{"formula": "bare Mo(110)", "case": "surface Mo atom (bonded to 10 Mo, and to 2 C of the adsorbate; 0.2 Å above the adsorbate-free surface's top heavy atom; one of 2 alike) beside intact adsorbed MgCp2, coverage 0.89 per nm²", "xc": "RPBE ΔSCF on r2SCAN+rVV10 geometries", "remark": "its lab check passed, but had no case like this; partly dissociated, with a bond stretched by over 18%", "Mo 3d5/2 binding energy (referenced to the Fermi level, calibrated to one measured line) [eV]": 227.80, "E_B(Mo 3d5/2) − E_B(substrate Mo 3d5/2) [eV]": -0.09}